At the DFT-HSE06 level, Sc on Al's site next to a vacancy of N in wurtzite AlN (P63mc) (charge 0, spin 1/2, about Cs symmetry, nucleus: N with 4 Al at 1.89 to 1.92 Å, 3.58 Å from the atom with the most spin, mean of 2 alike) shows an a_iso(¹⁴N) of 5.70 MHz, a ¹⁴N anisotropic hyperfine constant b (A∥ = a + 2b) of 0.69 MHz, a ¹⁴N quadrupole coupling constant e²qQ/h of 0.44 MHz, a quadrupole asymmetry parameter of 0.36, an integrated spin magnetization in the atom's Voronoi volume of 0.014 electrons and a s-orbital spin population in the atom's PAW sphere of 0.002 electrons.